First-principles data

Q: What does GGA-PBE give for trigonal vanadium disulfide [P-3m1, No. 164] (remark: doubtful: it includes the strain energy of another functional's geometry)?
A: The energy per atom referenced to the Imma structure is -234.9 meV atom⁻¹.

Q: What does r²SCAN give for orthorhombic strontium stannate [Cmcm, No. 63]?
A: The energy per atom referenced to the Imma structure is 64.73 meV atom⁻¹.

Q: What does DFT-LDA give for orthorhombic strontium zirconate [Pnma, No. 62] (remark: doubtful: it includes the strain energy of another functional's geometry)?
A: The energy per atom referenced to the Imma structure is -7.64 meV atom⁻¹.

Q: What does PBE+D3(BJ) give for orthorhombic cadmium stannate (remark: doubtful: it includes the strain energy of another functional's geometry)?
A: The energy per atom referenced to the Imma structure is -25.74 meV atom⁻¹.